Computed values

K2CdPbO4 [No. 10] was studied in GGA-PBEsol (remark: without LO-TO splitting), where its highest-frequency Γ mode without LO–TO splitting equals 461 cm-1.